| Compound | Case | Theory | Remark | Result |
|---|---|---|---|---|
| low quartz (silica) | Zr–Li defect pair (Zr_{Si}–Li_{i}), net spin 1 μB at charge 0 and 0 μB at charge -1 | r2SCAN meta-GGA | one vibration describes it poorly; from an extrapolated curve; such values missed their lab check | HR factor, q = -1, starting at the q = 0 geometry 57 |
| HfO2(001) (monoclinic, clean surface) | surface Hf atom (bonded to 4 O, and to 2 F of the adsorbate; 0.9 Å below the adsorbate-free surface's top heavy atom) beside reacted NF3 (split into N (on O) and 3 × F (on Hf)), coverage 0.95 per nm² | HSE06 ΔSCF on r²SCAN+rVV10 geometries | its lab check passed, but had no case like this; the surface is metastable, as it has a lower form; its calibration, in a metal, may not carry over; other products may be lower; less sure for a transition metal in a compound | binding energy Eb of the hafnium 4f7/2 level with respect to the vacuum level of the surface without adsorbates (calibrated to one measured line) 22.42 eV |
| 4H-silicon carbide | O–H defect pair (O_{C}–H_{i}), on the hexagonal site of C, net spin 0 μB at charge +3 and 1 μB at charge +2 | HISS | one charge is never the lowest (negative U); the pair isn't bound at some charges; such values missed their lab check | Franck–Condon energy EFC in final charge state +3, from the ground-state geometry of initial charge state +2 1.01 eV; Franck–Condon energy EFC in final charge state +2, from the ground-state geometry of initial charge state +3 0.90 eV |
| GaN(10-10), clean surface | band of the Ga-Cl stretch of Cl bonded to Ga (one mode per cell) at the reacting site after the step HfCl4 → HfCl3* + Cl*, 1.0 nm² cell | r²SCAN+rVV10 | the product may have lower forms; less sure, as it couples to atoms that were held | band composition (share of the assigned motion) 78 % |
| amorphous In-Zn-O with In:Zn = 1:2 | O atom (bonded to 4 Zn; 3.21 Å from the defect) at an O vacancy (charge 0; the missing O was bonded to 4 Zn; nearest metals Zn at 1.6 Å, Zn at 1.7 Å, Zn at 1.8 Å, Zn at 2.4 Å and Zn at 3.4 Å) | HSE06 on r²SCAN geometries | such values missed their lab check; a learned potential made the glass | oxygen-17 quadrupolar coupling C_Q 2.70 MHz |
| fluorite calcium fluoride | La–vacancy defect pair (LaCa–VCa), charge -1, atom: F with 3 Ca at 2.24 to 2.25 Å, 2.6 Å from the defect | r2SCAN meta-GGA | - | net Bader charge on F in the ground state -0.83 e; shift in the QTAIM atomic charge of F from its value in the defect-free crystal 0.02 e |
| aqueous cleavage of the Si-O bond of Si(OH)-O at a corner of the cube Si8O12, whose other corners bear H (a cluster model of SiO2) by HF2⁻ | 3 further explicit waters, etchant at 1 mol/L, associative path | r²SCAN-D4/SMD//B3LYP-D4 | this method missed its lab check | free energy of the pre-reaction complex with respect to the isolated reactants at 25 °C 9.8 kJ/mol; first transition-state free energy referenced to the reactants at infinite separation (silicon–fluorine bond formation, 25 °C) 47.6 kJ/mol; ΔG(separated reactants → intermediate adduct) at 25 °C 30.9 kJ/mol; ΔG(separated reactants → TS2) for Si–O bond cleavage with transfer of hydrogen at 25 °C 45.6 kJ/mol; Gibbs free energy change from the separated reactants to the product complex at 25 °C 1.0 kJ/mol |
| clean α-Al2O3(0001) | Cl atom (bonded to W; Cl-W 2.29 Å) of intact adsorbed WOCl4, coverage 0.73 per nm² | r²SCAN on r²SCAN+rVV10 geometries | partly dissociated, with a bond stretched by over 18%; at best metastable, as a reacted form is lower; a bond of the surface opens | net Bader charge of the chlorine atom in the ground state -0.47 e |
| clean (0001) face of AlN in the (2×2) aluminum-adatom phase | reaction B(C2H5)3(g) → B(C2H5)2* + C2H5* (dissociative adsorption; B(C2H5)2 goes to the Al adatom and C2H5 to the Al rest atom) at an adatom and the nearest rest atom (bare Al and bare Al), 1.00 nm² cell | r²SCAN+rVV10 | - | TS bond length of the new B-Al bond 2.18 Å; TS bond length of the new C-Al bond 2.09 Å; saddle-point distance R(B···C) of the bond broken in the reaction 2.06 Å; lower bound on the imaginary frequency of the transition state 458 1/cm |
| fluorinated rutile GeO2(110), with 5.6 terminal F and 5.6 bridging F per nm², after replacing 0.9 O per nm² by 2 F each | 1.07 nm² cell | r²SCAN+rVV10 | a rebuilt layer, which a real surface needn't reach; sensitive to the slab's thickness | highest occupied energy level in the top half of the slab with respect to vacuum -9.40 eV; CBM of the slab's upper half vs. vacuum -6.71 eV |
| gaseous Pd(NH2)(acac) | name: (acetylacetonato)(amido)palladium | binary-encounter-Bethe (BEB) theory on Hartree-Fock orbitals with an ωB97M-V threshold | not checked against measurements | σ_ion (total, electron impact, 70 eV) 20.9 Å²; σ_ion (total, electron impact, 100 eV) 21.0 Å²; σ_ion (total, electron impact, 200 eV) 17.5 Å²; σ_ion (total, electron impact, 500 eV) 10.7 Å²; σ_ion (total, electron impact, 1000 eV) 6.58 Å² |
| Mo((CH3)3CN)2(N(CH3)2)2 adsorbed on Si-terminated tetragonal MoSi2(112) precovered with 4.8 Cl per nm² | 1.65 nm² cell | optB88-vdW//rev-vdW-DF2 | the same calculation in rev-vdW-DF2 missed its lab check on clean surfaces; the surface itself rearranges; the layer rearranges into a higher form than its reference, and a lower one may exist | adsorbate binding energy (negative = attractive) -1.87 eV |
| the reaction CH2CF2* → CHCF2* + H* on Rh(100) | - | rev-vdW-DF2 | not checked against measurements | surface reaction energy ΔE, each adsorbate in its own cell -0.04 eV |
| bulk AlAs (F-43m) in which C substitutes for 6.25% of the As (N_C = 1.4×10²¹ cm⁻³) | periodic array of neutral dopants, at the undoped r2SCAN lattice, no spin-orbit coupling | r2SCAN meta-GGA | not checked against measurements | ΔEV on doping (host-core aligned) 0.118 eV; Bloch character retained by the valence band edge 96 %; percentage contribution of carbon to the valence band maximum (VBM) 3.0 %; ΔEC on doping (host-core aligned) 0.022 eV; unfolded weight at the conduction band edge Ec 90 %; percentage contribution of carbon to the conduction band minimum (CBM) 2.5 % |
| amorphous In-Ga-Zn oxide (In:Ga:Zn = 3:2:1) | O atom (neighbours Ga at 1.81 Å (which has 4 O), In at 2.15 Å (6 O), In at 2.17 Å (4 O); 2.85 Å from the defect) at an O vacancy holding one H (charge -1; as H on metal; the missing O was bonded to 2 In, 1 Ga and 1 Zn; nearest metals Ga at 2.1 Å, In at 2.1 Å, Zn at 2.5 Å, In at 2.5 Å and In at 3.6 Å) | HSE06 on r²SCAN geometries | such values missed their lab check; a learned potential made the glass; metals trap two of the electrons, and in HSE06 such forms are almost never as stable as charge +1; includes a lasting rearrangement of the glass | oxygen-17 quadrupolar coupling C_Q 5.18 MHz; asymmetry parameter η of the electric field gradient tensor 0.32 |
| the aqueous cleavage of the Ge-Si bond of GeH(SiH3)(OH)-SiH3 (a cluster model of SiGe) by water (helped by NH3) | 3 further explicit waters, etchant at 1 mol/L, associative path | PBE0-D3(BJ)/SMD//B3LYP-D4 | this method missed its lab check | free energy of the pre-reaction complex with respect to the isolated reactants at 25 °C 14.7 kJ/mol; Gibbs free energy of the first intermediate (adduct) relative to the separated reactants at 25 °C 53.4 kJ/mol; ΔG(isolated reactants → transition state 2) for cleavage of the Ge–Si bond at 25 °C 119.3 kJ/mol; second-intermediate free energy referenced to the free reactants (bond broken, entering group bonded to the centre, 25 °C) 107.8 kJ/mol; ΔG(separated reactants → H-transfer TS3) at 25 °C 115.2 kJ/mol; Gibbs free energy change from the separated reactants to the product complex at 25 °C 14.6 kJ/mol |
| reaction Sc(Me-amd)Cp2* → Sc(CH3NC(CH3)NCH2)Cp2* + H* on Al/Sc-terminated Al3Sc(111) precovered with 2.5 CH3CH(CH2)CH3 per nm² | 2.03 nm² cell, Me-amd: N,N'-dimethylacetamidinate | r²SCAN+rVV10//rev-vdW-DF2 | the same calculation in rev-vdW-DF2 missed its lab check on clean surfaces' barriers | Ea from the adsorbed reactant 1.43 eV; ΔEa,app (covered − clean), with gas-phase reference states 0.02 eV |
| uncovered (0001) face of cobalt | surface Co atom (bonded to 9 Co, and to C and Al of the adsorbate; 0.1 Å above the adsorbate-free surface's top heavy atom) beside the adsorbed product of the step AlMe* → Al* + Me* (earlier: AlMe3 monomer dissociates at its bond to Me, then the fragment gives Me to the face), coverage 1.19 per nm² | PBEsol ΔSCF on r²SCAN+rVV10 geometries | its lab check passed, but had no case like this; its calibration, in a metal, may not carry over; the product may have lower forms; about the mean of a spin-split line | Co 2p3/2 binding energy (referenced to the Fermi level, calibrated to one measured line) 778.15 eV |
| uncovered (111) face of aluminum | O atom (in C6O5W; bonded to C; one of 5 alike) of reacted W(CO)6 (split into C6O5W (on Al) and O (on Al)), coverage 0.91 per nm² | PBEsol ΔSCF on r²SCAN+rVV10 geometries | its lab check passed, but had no case like this; other products may be lower | O 1s binding energy (referenced to the Fermi level, calibrated to one measured line) 532.75 eV |
| amorphous In-Ga-Zn-O (In:Ga:Zn = 1:4:1) | O atom (neighbours Ga at 1.86 Å (which has 4 O), In at 2.05 Å (5 O), In at 2.16 Å (5 O)), defect-free, quenched sample 7, 1 eV broadening, energy scale calibrated to ZnO's measured peak | LAK with a full core hole on r²SCAN geometries | such values missed their lab check; a learned potential made the glass | O K-edge absorption onset at a cross section of 0.25 Mb 531.83 eV; O K-edge XAS intensity-weighted average energy (IWAE, 528–548 eV) 538.50 eV; location of the 1st of 4 maxima in the O K-edge absorption cross-section 532.8 eV; O K-edge NEXAFS peak energy (2nd peak out of 4) 534.8 eV; oxygen K-edge NEXAFS peak position (3rd peak out of 4) 536.7 eV; energy of the 4th of 4 peaks in the oxygen K-edge X-ray absorption spectrum 546.8 eV |
| amorphous In-Ga-O with In:Ga = 3:1 | In atom (bonded to 5 O; 3.42 Å from the defect) at interstitial H (charge +1; as a hydroxyl; nearest metals In at 2.7 Å, In at 2.7 Å, In at 2.8 Å, In at 2.9 Å and In at 3.0 Å) | r2SCAN meta-GGA | not checked against measurements; a learned potential made the glass; includes a lasting rearrangement of the glass; without the cell's charged background, about 0.2 eV higher per unit of positive charge; with the core hole its sign may differ | ΔEB(In 1s, initial state) with respect to the pristine-film In average 0.26 eV; initial-state contribution to the In 1s binding energy shift, referenced to the same atom with no defect present 0.00 eV |
| the fourth transition state in the aqueous cleavage of the Si-O bond of Si(OH)F2-OH by water (helped by H3PO4) | 3 further explicit waters, etchant at 1 mol/L, associative path; at this point: Si-O breaks | ωB97M-V/SMD//B3LYP-D4 | - | WBI(Si–O_leaving) 0.08; intrinsic atomic orbital (IAO) charge on the Si center 2.05 e; IAO charge on the leaving O -0.79 e |
| Ru diffusion along the Σ9 (221)[1-10] symmetric tilt grain boundary in fcc Ir | - | r2SCAN meta-GGA | this method missed its lab check | substitutional ruthenium energy relative to the most stable ruthenium state there 0.00 eV; energy of the Ru_Ir–V_Ir pair relative to the most stable Ru state there 1.37 eV |
| a regular O atom near the interface of amorphous Al2O3 on amorphous InGaZn4O7 | 3.0 Å into the amorphous Al2O3 from interface 1, total charge +1, reaction: O-H → H on another O, sought towards the channel's middle | r2SCAN meta-GGA | one path at one site in one model; the top is that of the reactants' approach, before the bond breaks; not checked against measurements | ETS − EIS 0.32 eV; energy of the transition state relative to the final state 1.62 eV |